Simulation summary

otherwise hydrogen-terminated Si(001) 2x1 surface, reaction SiCl2(g) → SiCl2* (addition to dangling bonds; the Si atom bridges the two sites) at the two atoms of one dimer (bare Si and bare Si), surface supercell of 2.36 nm² | r2SCAN+rVV10 | Si-Si distance at the transition state (a bond that the reaction forms, shorter of two): 2.34 Å | Si-Si distance at the transition state (a bond that the reaction forms, longer of two): 2.60 Å | lower bound on ν_imag at the transition state: 162 1/cm